Task: estimate the PBEsol result for Ce-doped t-Hf₀.₂₅Zr₀.₇₅O₂ (P42/nmc, 6.25% Ce on cation sites) (stress-free, Zr₂₃Hf₇Ce₂O₆₄ SQS supercell, one configuration) (remark: not checked against measurements).
Answer: theoretical band gap (counting any defect levels) 2.46 eV

Q: What does HSE06 on r2SCAN+rVV10 geometries give for GaN in the flat-layer P6_3/mmc-type hexagonal structure (planarity imposed), with Mg on 16.7% and Nb on 8.33% of cation sites (stress-free, Ga₃₆Mg₈Nb₄N₄₈ SQS supercell, one configuration) (remark: this method missed its lab check)?
A: The theoretical band gap (counting any defect levels) is 1.85 eV.

Task: estimate the HSE06 on r2SCAN+rVV10 geometries result for polar orthorhombic (Pca21) ZrO2 with Mg on 6.25% of the cation sites and compensating vacancies on 3.12% of the O sites ((001) film at +2% biaxial strain, one quasi-random Zr30Mg2O62 cell) (remark: not checked against measurements).
Answer: theoretical band gap (counting any defect levels) 5.26 eV

Task: estimate the HSE06 on r2SCAN+rVV10 geometries result for zinc blende Al0.75Sc0.25N with Be on 18.8% of the cation sites and compensating vacancies on 6.25% of the N sites (stress-free, one quasi-random Al27Sc12Be9N45 cell) (remark: this method missed its lab check).
Answer: theoretical band gap (counting any defect levels) 2.44 eV